Computed values

## trigonal Li2PbF6 (P321, trigonal)
PBEsol results
bulk modulus: 38 GPa

## monoclinic Ga7AlAs2Sb6 (Pm, monoclinic), +0.8% biaxial strain parallel to (001)
r²SCAN results
distance from antimony to the furthest atom in its first coordination sphere: 2.688 angstrom
ε_zz (z normal to the (001) plane): -0.692 %

## monoclinic PbHfSiO5 (C2/c, monoclinic)
M11 results
calculated smallest valence-to-conduction band gap at the same k-point: 10.20 eV

## tetragonal TaNi6Si (P4/mmm, tetragonal)
r2SCAN-L results
remark: doubtful: it includes the strain energy of another functional's geometry
ΔE_f: -0.34 eV atom⁻¹

## Sb4Te3 (R-3m), -4.5% uniaxial strain along [11-20]
HSE06 results
calculated E_gap: 0.00 eV

## cubic RhPdIn2 (Fm-3m, cubic)
vdW-DF-cx results
remark: doubtful: it includes the strain energy of another functional's geometry
total energy with respect to the P4/mmm structure (form 1): 3.66 meV atom⁻¹

## M'-type YTaO4
HSE06+BSE results
electron–hole binding energy of the lowest direct excitonic state: 1.138 eV
lowest bright exciton energy: 5.376 eV
refractive index at 589 nm including excitonic effects: 2.182

## orthorhombic PtPdSi2 (Pmc21, orthorhombic)
LAK results
ΔE_f: -0.46 eV atom⁻¹

## trigonal Hf2Zr2CN3 (P3m1, trigonal), (0001) in-plane biaxial strain of +3%, no out-of-plane cell relaxation
PBEsol results
N(E) within ~0.2 eV of E_F: 0.259 states/eV per atom
energy relative to the unstrained structure: 40.40 meV atom⁻¹
half-trace of the in-plane stress tensor (compression negative): 17.46 GPa

## triclinic C8H7ClO2Ru (P-1, triclinic)
rVV10 results
remark: doubtful: the cell isn't fully relaxed
calculated E_gap: 2.45 eV

## tetragonal Sr2IrCoSi2 (P-4m2, tetragonal)
optB88-vdW results
N(E) within ~0.2 eV of E_F: 0.558 states/eV per atom
G_H: 34.24 GPa
VRH Young's modulus: 81.26 GPa
C11: 140.1 GPa
C12: 45.09 GPa
C13: 26.69 GPa

## C14H14N4O6 (P-1), at 0.5 GPa
HSE06+D3 results
calculated E_gap: 3.57 eV